Simulation summary

1. H-passivated InN(0001), except at the reaction site, reaction SiH3* + H* → SiH4(g) (recombinative desorption) at two neighbouring top atoms (In-SiH3 and In-H), H coverage of 3/4 monolayer, surface supercell of 1.30 nm²: r²SCAN+rVV10 (remark: its electronic state is in doubt) d(Si–H) at the TS (bond formed) 1.67 Å, TS bond length of the In–Si bond that is cleaved 2.92 Å, TS bond length of the In–H bond that is cleaved 2.00 Å, lower bound on the imaginary vibrational wavenumber of the transition state 423 cm-1
2. alpha-Al$_{2}$O$_{3}$ in No. 167, Y–C complex (YAl–CO), charge +3, spin 1/2, about C1 symmetry, nucleus: Al with 5 O at 1.83 to 1.99 Å and 1 C at 2.19 Å, 2.19 Å from the atom with the most spin: HSE06 (remark: the isotropic part lacks core polarization) isotropic ²⁷Al HFCC 6.02 MHz, ²⁷Al anisotropic hyperfine constant b (A∥ = a + 2b) 4.93 MHz
3. H$_{2}$ adsorbed on the MeCp-precovered Rh(211) surface (2.2 MeCp/nm²), slab area 1.78 × 10⁻¹⁴ cm² per cell: optB88-vdW//rev-vdW-DF2 (remark: the same calculation in rev-vdW-DF2 missed its lab check on clean surfaces; an adsorbed state may be short-lived; it may split as it lands) ΔE$_{ads}$ (negative for stable adsorption) -0.35 eV
4. substrate-free Hf$_{0.5}$Zr$_{0.5}$O$_{2}$ film with a thickness of 8 cation layers, cut parallel to the (101) plane of the polar Pca21 crystal, alternating hafnium and zirconium planes, polar direction c, 1 by 2 cell of area 74 Å² in which the positive face gains 3 OH⁻ and the negative face gains 3 H⁺: LDA on r²SCAN+rVV10 geometries (remark: not checked against measurements; sensitive to the arrangement of H) E$_{vac}$(P+ face) − E$_{vac}$(P− face) 0.97 eV
5. a-In-Ga-O (cation ratio In:Ga = 2:1), O atom (neighbours In at 2.19 Å (which has 6 O), In at 2.20 Å (5 O), In at 2.25 Å (6 O), In at 2.30 Å (6 O); 2.02 Å from the defect) at an O vacancy (charge +2; the missing O was bonded to 2 In and 2 Ga; nearest metals Ga at 2.3 Å, Ga at 2.3 Å, In at 2.4 Å, In at 2.4 Å and In at 3.6 Å): r²SCAN ΔSCF (remark: not checked against measurements; a learned potential made the glass; without the cell's charged background, about 0.2 eV higher per unit of positive charge) oxygen 1s core-level binding energy minus its mean value in the film without defects -0.02 eV
6. MoN in Pnma, F migration by the interstitial mechanism, in the slowest direction, along [100]: r²SCAN+rVV10 + harmonic transition-state theory on rescaled r²SCAN geometries and vibrations (remark: not checked against measurements; the small cell strains the saddle, raising its energy; most of the impurity would be trapped at vacancies, so a measured diffusivity would be lower) base-10 logarithm of the diffusivity D (m²/s) at 100 °C -40.3, base-10 logarithm of the diffusivity D (m²/s) at 400 °C -24.9, base-10 logarithm of the diffusivity D (m²/s) at 800 °C -17.7, diffusion activation energy Q (from the slope of the Arrhenius plot at 400 °C) 2.57 eV, log10 of the diffusion pre-exponential factor D$_{0}$ (m²/s) at 400 °C -5.7
7. alpha-quartz GeO$_{2}$ in No. 152, Al–Al complex (AlGe–AlGe), charge -1, spin 1/2, about C1 symmetry, nucleus: O with 1 Ge at 1.71 Å and 1 Al at 1.73 Å, 2.73 Å from the atom with the most spin: PBEsol on HSE06 geometries a$_{iso}$(¹⁷O) -6.34 MHz, uniaxial hyperfine constant b of the oxygen-17 nucleus (A∥ = a + 2b) -17.2 MHz, ¹⁷O quadrupolar coupling constant C$_{Q}$ -5.37 MHz, local spin population from Voronoi analysis 0.111 electrons
8. bare (10$\bar{1}$0) face of GaN, surface Ga atom (bonded to 3 N, and to N of the adsorbate; 0.1 Å below the adsorbate-free surface's top heavy atom) beside reacted NF3 (split into N2 (with N from the slab, on Ga) and 3 × F (on Ga)), surface coverage 1.01 nm⁻²: HSE06 ΔSCF on r²SCAN+rVV10 geometries (remark: its lab check passed, but had no case like this; other products may be lower) Ga 2p3/2 relative binding energy (substrate line set to zero) 1.26 eV
9. diffusion of hydrogen along the Σ5 (210)[001] symmetrical tilt grain boundary in body-centered cubic molybdenum: r2SCAN (remark: this method missed its lab check) activation energy Q for diffusion parallel to [001], incl. any defect formation 0.29 eV, activation energy Q for diffusion parallel to [1$\bar{2}$0], incl. any defect formation 0.78 eV, change in diffusion activation energy from bulk to boundary (direction of lowest activation energy) 0.12 eV, effective boundary activation energy with segregation, Q$_{gb}$ + E$_{seg}$, minus the bulk activation energy (lowest-Q direction) -0.77 eV
10. SiH$_{2}$Cl$_{2}$ adsorbed on Ge(110)-(1×1)-H with monolayer H termination of the top Ge atoms, coverage 0.74 × 10¹⁴ cm⁻², molecular state: r²SCAN+rVV10 deformation energy of the surface 0.00 eV, adsorbate distortion energy 0.00 eV, interaction energy between the deformed adsorbate and the deformed surface -0.27 eV, non-local dispersion part of the adsorption energy -0.19 eV, ΔZPE of adsorption 0.01 eV, largest harmonic wavenumber of the adsorbed species 2279 cm-1
11. ZrN in Fm-3m, Zr vacancy at the coherent twin boundary through the cations on (111): r2SCAN defect relaxation volume away from the fault, in the bulk-like region -3.1 Å^3
12. tetragonal (P42/nmc) phase of Hf$_{0.5}$Zr$_{0.5}$O$_{2}$ doped with Tm on 6.25% of cation sites, with 1.56% of the O sites vacant for charge compensation, zero stress, one Hf$_{15}$Zr$_{15}$Tm$_{2}$O$_{63}$ special quasirandom structure (SQS): r2SCAN (remark: not checked against measurements) mean optical dielectric constant 4.85